Simulation summary

1. Ag2TlInS4 (I-4): BEEF-vdW cell volume per atom 26.6 A^3/atom
2. V3WCo4Ge4 (Pm): HSE cell volume per atom 12.5 A^3/atom
3. Cu2CrSnS4 (P-42m): MACE-MPA-0 (machine-learned potential) cell volume per atom 20.7 A^3/atom
4. B2CS (I-42d): r²SCAN cell volume per atom 8.8 A^3/atom
5. SrCa3MgIn3 (R3m): r²SCAN cell volume per atom 30.0 A^3/atom
6. LuScO2 (R-3m): GGA-PBEsol cell volume per atom 15.6 A^3/atom
7. KGaPo2 (I4/mcm): GGA-PBEsol cell volume per atom 33.2 A^3/atom
8. Hf3PTe3 (P2_1/m): GGA-PBEsol cell volume per atom 23.7 A^3/atom
9. SrCaAu2Ga2 (C2/m): r²SCAN cell volume per atom 23.2 A^3/atom
10. ZnCd5S5Se (P2): r²SCAN cell volume per atom 24.8 A^3/atom
11. Cs2Hg2Br2ICl3 (Pm): GAM cell volume per atom 44.6 A^3/atom
12. SrMgZnGa2 (I-4m2): r²SCAN cell volume per atom 21.9 A^3/atom